In4Se3S2 (C2/m), (201) surface
functional: r2SCAN+rVV10
γ_surf: 0.37 J/m2

(100)-oriented TbLa3 surface (I4/mmm, No. 139)
functional: r²SCAN
electron work function: 2.75 eV

(110)-oriented Zn3Ni4Si surface (Im-3m, No. 229)
functional: RPBE
RPBE ΔE_ads(*H): -0.31 eV
CO adsorption energy using the revised PBE functional of Hammer, Hansen and Nørskov: -1.09 eV
RPBE adsorption energy of H relative to that of CO: 0.78 eV

LaPtSn (P-62m)
functional: r2SCAN+rVV10
enthalpy of formation: -1.17 eV per atom